DFT results

## amorphous In-Ga-Zn oxide (In:Ga:Zn = 1:3:2), Zn atom (bonded to 4 O; 3.16 Å from the defect) at an O vacancy (charge 0; the missing O was bonded to 1 In and 2 Ga; nearest metals Ga at 1.6 Å, Ga at 1.8 Å, In at 2.5 Å, Ga at 3.0 Å and Zn at 3.2 Å)
HSE06 on r²SCAN geometries results
remark: such values missed their lab check; a learned potential made the glass
quadrupole coupling C_Q of ⁶⁷Zn: 14.5 MHz

## dissociation of adsorbed SiCl4 into SiCl3* and Cl* on Si-terminated TaSi2(10-12) bearing 6.5 CH3 per nm², 1.53 nm² cell
harmonic transition-state theory on optB88-vdW//rev-vdW-DF2 results
remark: the same calculation in rev-vdW-DF2 missed its lab check on clean surfaces' barriers; the surface itself rearranges; the barrier may be too low, as DFT didn't follow the whole path; may be too fast, as any rise to the separated fragments isn't counted
log10 of the forward rate constant in s⁻¹ (200 °C): 6.3
log10 of the forward rate constant in s⁻¹ (300 °C): 7.5
log10 of the forward rate constant in s⁻¹ (400 °C): 8.4
log10 of the reaction probability per collision from the gas (300 °C, if the layer doesn't block it): -4.3

## Cu [Fm-3m], substitutional Co-F pair (both on Cu sites), 108-site supercell, 4.61 Å apart, on lattice sites 4.37 Å apart, sharing no host neighbours
r2SCAN meta-GGA results
remark: this method missed its lab check on indium's pairs in Cu and Ag; a lower filling of the d orbitals may be missing
binding energy (positive if they attract): 0.009 eV

## monoclinic ZrO2, pair made of a Cl substitutional on O and a La substitutional on Zr, in its lowest form at each charge
HSE06 hybrid DFT results
remark: its two charges lie on unlike sites or axes; not checked against measurements
transition level above valence band (+2/0): 0.76 eV
pressure coefficient of the transition level's height above the valence band (+2/0): -12 meV/GPa
pressure coefficient of the transition level's depth below the conduction band (+2/0): 9 meV/GPa

## Ga-vacancy defect near the interface of a pseudomorphically strained In0.5Ga0.5As epilayer on InP(001), 8.1 Å into the In0.5Ga0.5As from interface 1, at a site bonded to 4 As, Fermi level at the VBM of In0.5Ga0.5As, against α-Ga
HSE06 hybrid DFT results
remark: one site in one model; the defect moves or rebonds away from this site; not converged with the cell's size; a hybrid's energy for a metal is a doubtful reference; not checked against measurements
formation energy (charge +1): 2.63 eV

## amorphous InGaO_x (In/Ga = 2/1), O atom (bonded to 3 In and 1 Ga at 1.90 to 2.31 Å), defect-free, quenched sample 5
r²SCAN with semicore states results
remark: such values missed their lab check; a learned potential made the glass
quadrupole coupling C_Q of ¹⁷O: -2.42 MHz

## Ge(111), with one H on each top Ge atom, etch step (*Ge)3GeH + MeOH(g) → (*Ge)3Ge(OCH3) + H2(g) (MeOH replacing H), 1.25 nm² cell
HSE06-D3(BJ)//r²SCAN+rVV10 results
remark: its k-points omit Γ, so the gap may be too wide
lowest unoccupied level of the slab (after the step, with any gaseous product gone, relative to vacuum): -3.04 eV

## gaseous W(C2Me2)(CO)5, name: (2-butyne)pentacarbonyltungsten
r²SCAN-D4//ωB97X-D3(BJ) results
remark: not checked against measurements
vertical ionization energy: 7.39 eV
adiabatic ionization energy: 7.26 eV
adiabatic electron affinity (the anion is in loosely held pieces): 1.15 eV
anion vertical detachment energy (the anion is in loosely held pieces): 2.03 eV